Computed values

formula  system  method  shortest N–Si bond [Å]  largest bonded N–Si distance [Å]
β-Si3N4(0001) with 6.0 Si-H and 6.0 NH per nm²  surface N atom (bonded to 3 Si; 1.6 Å below the surface's top heavy atom; one of 12 alike)  r2SCAN+rVV10  1.72  1.73